Calculated properties

Formula & Symmetry & Method & ΔHf [eV/atom] \\
\hline
barium cobalt tungsten oxide (Ba2CoWO6) & Fm-3m & WC & -2.37 \\